{"compound": "rhombohedral AsBa₂Cl", "space_group": "R-3m", "method": "DFT-LDA", "formation energy per atom [eV per atom]": -1.80}
{"compound": "tetragonal GaInSe₄Zn", "space_group": "I-4", "method": "DFT (PBEsol)", "formation energy per atom [eV per atom]": -0.59}
{"compound": "monoclinic LiNa₂Se₃", "space_group": "Cm", "method": "r2SCAN meta-GGA", "formation energy per atom [eV per atom]": -0.95}
{"compound": "trigonal AlO₃Sn", "space_group": "P-31m", "method": "SCAN", "remark": "doubtful: it includes the strain energy of another functional's geometry", "formation energy per atom [eV per atom]": -2.43}